First-principles data

We ran r2SCAN ΔSCF on r2SCAN+rVV10 geometries on a surface Ni atom (bonded to 5 Si, and to I of the adsorbate; level with the adsorbate-free surface's top heavy atom) beside intact adsorbed SiI4 on clean NiSi(010) (Pnma setting, b the shortest axis) (coverage 0.89 per nm²) (remark: its lab check passed, but had no case like this; the thin slab distorts; the surface is metastable, as it has a lower form; partly dissociated, with a bond stretched by over 18%; at best metastable, as a reacted form is lower) and found that its ΔEB(Ni 2p3/2) relative to the substrate line is -0.95 eV, its Ni 2p3/2 initial-state shift vs. the substrate line is -0.77 eV and its final-state component of the Ni 2p3/2 CLS (referenced to the substrate line) is -0.18 eV.